Within r²SCAN+rVV10, a free-standing (-111) film of 6 cation layers cut from monoclinic (P21/c) Hf0.5Zr0.5O2 (Hf and Zr in alternate planes, bare, doped with 1 Ba for Hf and 1 O vacancy per 44 Å² cell, dopants in the outermost cation layer) (remark: not checked against measurements) is found to have a mean effective coordination number of Ba of 4.9, a mean bond length of Ba of 2.577 Å, a mean Bader charge of Ba of 1.61 e, a shortest distance from Ba to O vacancy of 1.76 Å and a mean change in the bond vectors far from the dopants of 0.00 Å.